First-principles data

Task: estimate the r2SCAN+rVV10 result for the band of the O-H stretch of hydrogen-bonded OH bonded to Si (the higher in wavenumber of 2 such; one mode per cell) at the reacting site after the step O-SiMe3* + SiH(NMe2)3 → O-SiH(NMe2)2* + SiMe3(NMe2) (earlier: SiMe3(NMe2) binds at O-H and loses NMe2 as HNMe2) on α-cristobalite SiO2(101) slab bearing 4.9 single silanols (≡Si-OH) per square nanometer of surface (1.6 nm² cell) (remark: not checked against measurements; the product may have lower forms).
Answer: infrared band strength per cell for out-of-plane polarisation 16 km/mol